Simulation summary

At the SevenNet-0 (machine-learned potential) level, Cu₂InPd₈ in C2/m shows an average volume per atom of 15.4 Å3/atom.
At the r²SCAN level, Au₂Ba₈P₂S₂SeTe in Pm shows an average volume per atom of 36.7 Å3/atom.
According to r²SCAN, BeCd4SeS4 in P1 has an average volume per atom of 23.4 Å3/atom.
At the PBEsol level, AgAu₂Ca₃In₃ in P6̄2m shows an average volume per atom of 23.0 Å3/atom.
According to r²SCAN, Rb5H3Cl2 in C2/m has an average volume per atom of 30.8 Å3/atom.
According to PET-OMat-S (machine-learned potential), AgCoSb₂ in P3̄m1 has an average volume per atom of 20.5 Å3/atom.
At the PBEsol level, La₄PdPt₃Si₄ in C2 shows an average volume per atom of 21.6 Å3/atom.
According to HSE06, Ag₄Al₃ in R3 has an average volume per atom of 16.7 Å3/atom.